Simulation summary

rhombohedral Sn$_{3}$GeSi (space group R3m), sheared by +1.8% between the [1-100] and [0001] axes
functional: HISS
calculated minimum direct band gap: 0.279 eV
strain energy: 1.099 meV atom⁻¹
shear stress σ$_{s}$: 0.666 GPa

Ni2B (space group P63/mmc), on the lattice of Pt2B
functional: r2SCAN
average nearest-neighbor distance: 2.080 Å
average Ni-site bond length (3 nearest neighbors): 2.080 Å

Ta2FeCoPt4 (space group Cmmm)
functional: r2SCAN
ρ: 17.73 g/cm3
average nearest-neighbor distance: 2.720 Å
lattice constant a: 5.452 Å
length of lattice vector b: 7.916 Å
lattice constant c: 5.456 Å
average Pt-site bond length (12 nearest neighbors): 2.751 Å

rhombohedral InGa$_{4}$P$_{5}$ (space group R3m)
functional: PET-OMat-S (machine-learned potential)
formation energy per atom: -0.36 eV/atom

orthorhombic LuNbO$_{4}$ (space group Cmcm)
functional: HSE06
calculated band-gap energy: 5.84 eV

YZn2Ga2 (space group I4/mmm), at 4.5 GPa
functional: r2SCAN
lattice constant a: 4.021 Å
lattice constant c: 10.58 Å
ρ: 6.974 g/cm3
average nearest-neighbor distance: 2.544 Å
distance from gallium to the closest atom in its first coordination shell: 2.497 Å
longest Ga–neighbour distance in the first coordination sphere: 2.497 Å

Hf2PSe2 (space group R-3m)
functional: rVV10
DOS within ~0.2 eV of E$_{F}$: 0.309 states/eV per atom
polycrystalline shear modulus in the Voigt-Reuss-Hill approximation: 30.54 GPa
VRH-averaged elastic modulus E: 76.41 GPa
elastic constant C$_{11}$: 143.7 GPa
elastic constant C$_{12}$: 36.51 GPa
elastic constant C$_{13}$: 20.04 GPa

LuO2 (space group P-1), on the lattice of LaO2
functional: r2SCAN
average nearest-neighbor distance: 2.038 Å
average first-shell bond length around the Lu site: 2.576 Å

orthorhombic Ca$_{2}$Pd$_{2}$CoNiP$_{4}$ (space group C222)
functional: rVV10
magnetization M: 0.10 Bohr magnetons per atom

tetragonal MgZn$_{4}$Se$_{2}$Te$_{3}$ (space group I-4m2), uniaxially strained by -2.4% along [001]
functional: HSE06
calculated minimum direct band gap: 2.153 eV
strain energy: 1.879 meV atom⁻¹
axial stress under uniaxial loading (tensile positive): -0.890 GPa

orthorhombic In$_{3}$AlP$_{3}$As (space group Amm2)
functional: r2SCAN+SOC
average volume per atom: 25.0 A^3/atom

trigonal HfPtSe$_{3}$Te (space group P3m1)
functional: rVV10
average volume per atom: 25.6 A^3/atom

tetragonal Ti$_{4}$PtCu (space group P4/mmm), lattice parameters set to Ti$_{4}$PtAg values
functional: r2SCAN
remark: without LO-TO splitting
highest phonon wavenumber at q = 0 (without LO–TO splitting): 289 1/cm

Hf2SnSSe5 (space group Cm)
functional: r2SCAN+rVV10
remark: doubtful: it includes the strain energy of another functional's geometry
formation energy per atom: -1.18 eV/atom

Cd6S2Te3Se (space group P1)
functional: optB86b-vdW
remark: doubtful: it includes the strain energy of another functional's geometry
formation energy per atom: -0.49 eV/atom

CsCl-type CoSi (space group Pm-3m), uniaxial strain ∥ [001]: +1%, transverse dimensions constant
functional: PBEsol
magnetization M: 0.25 Bohr magnetons per atom